Simulation summary

We ran SCAN on Al2WO6 (P-31m, #162) and found that its hole effective mass (harmonic mean over directions) is 0.818 m₀.
When NaCa2CsCl6 (R3, #146) is calculated with BLYP (remark: doubtful), the hole effective mass (harmonic mean over directions) is 2.829 m₀.
When PtZnSi4N4 (P42/mcm) is calculated with r²SCAN (remark: doubtful), the hole effective mass (harmonic mean over directions) is 2.000 m₀.
When CsRbTlInTe2 (Pm) is calculated with DFT-LDA, the hole effective mass (harmonic mean over directions) is 0.787 m₀ and the mixing energy relative to Cs2TlInTe2 and Rb2TlInTe2 in the Pm structure is -1.904 meV per atom.
When ScAuO2 (R-3m, #166) is calculated with SCAN, the hole effective mass (harmonic mean over directions) is 0.358 m₀.
We ran r²SCAN on Ag2SnSeSTe (Cc) and found that its hole effective mass (harmonic mean over directions) is 0.183 m₀, its highest Γ-point phonon frequency of the simulation cell is 340.3 cm⁻¹ and its mixing energy relative to Ag2SnSe2Te and Ag2SnS2Te in the Cmc21 structure is -0.844 meV per atom.
When LiBa2AgBr6 (R3) is calculated with vdW-DF (remark: doubtful), the hole effective mass (harmonic mean over directions) is 1.780 m₀.
When Sr2SiO4 (distrontium silicate) (Fddd, #70) is calculated with DFT-LDA (remark: doubtful), the hole effective mass (harmonic mean over directions) is 1.991 m₀.
We ran r²SCAN+SOC on Mo3Te2SSe3 (Cm, #8) and found that its hole effective mass (harmonic mean over directions) is 1.100 m₀.
We ran optB88-vdW on Ga3Al2P4As (R3m, #160) and found that its hole effective mass (harmonic mean over directions) is 0.263 m₀.
When Ba3Ga3Ge2SbO14 (P321, #150) is calculated with GGA-PBEsol (remark: doubtful), the hole effective mass (harmonic mean over directions) is 5.045 m₀.
When Li2Pb2S3 (C2/m, #12) is calculated with GGA-PBEsol, the hole effective mass (harmonic mean over directions) is 0.617 m₀, the shear modulus (VRH average) is 18.60 GPa, the Young's modulus (Voigt–Reuss–Hill average) is 45.95 GPa, the Poisson's ratio (Voigt–Reuss–Hill average) is 0.236 and the longitudinal sound speed in the polycrystalline material is 3.095 km s⁻¹.
We ran AM05 on Mg2SiGeP4 (I-4, #82) and found that its hole effective mass (harmonic mean over directions) is 0.336 m₀.
We ran rev-vdW-DF2 on β-SrCN2 (R-3m) (at 2 GPa) and found that its hole effective mass (harmonic mean over directions) is 0.828 m₀.
When Fr2Cs6Te3Se (Fmm2, #42) is calculated with MN15-L (remark: doubtful), the hole effective mass (harmonic mean over directions) is 1.900 m₀.
When GeSi4C5 (R3m, #160) is calculated with r²SCAN, the hole effective mass (harmonic mean over directions) is 0.498 m₀.